DFT results

triclinic C8H6N2O2Se4 (P-1) / HSE06+D3(BJ) / calculated smallest direct gap: 1.335 eV / hole mass (harmonic mean over directions): 0.522 m_e